First-principles data

formula & space group & theory & remark & result \\
\hline
HfRhPtPd & Pmmm & HSE06 & - & density of states within about 0.2 eV of the Fermi level 0.596 states/eV per atom; mean Fermi velocity 4.087 10⁵ m/s \\
BaAuZn3 & I4mm & PET-MAD-S 1.6 (machine-learned potential) & without LO-TO splitting & highest zone-center phonon 159 cm-1 \\
Ba2TaO4 & I4/mmm & SevenNet-0 (machine-learned potential) & without LO-TO splitting & highest zone-center phonon 452 cm-1 \\
ZrPdAgSn & F-43m & r²SCAN & - & density 9.436 g/cm³; mean distance to the nearest neighbour 2.894 Å; lattice constant a 6.684 Å; mean distance from the Ag site to its 8 nearest neighbours 2.894 Å \\
Cs2SrGe2Se2S2 & C2/m & PBEsol & - & hole mass (harmonic mean over directions) 0.521 m_e \\
Ta2VMoGa2 & P-4m2 & HSE06 & - & lowest optical phonon at the zone centre (negative if imaginary) 57.04 cm⁻¹ \\
KSeBiS & Cm & HSE06 & doubtful: this method may have relaxed the cell to another structure than the given one & volume 33.7 Å³/atom \\
CaMgAuAl & Cmc21 & PBEsol & - & bulk modulus 59 GPa \\